Calculated properties

cubic LaP2 (space group #225)
functional: AM05
remark: doubtful: the cell is unstable against strain in DFT
elastic constant C11: -24.50 GPa
elastic constant C12: 99.14 GPa
elastic constant C44: 24.17 GPa